formula  case  method  shortest adsorbate-to-substrate O–Ir bond distance [Å]  longest O-H bond length in the adsorbate [Å]
H2O adsorbed on Ir(211) precovered with 1.6 (MeCp) per nm²  1.82 nm² cell  rev-vdW-DF2  2.31  0.99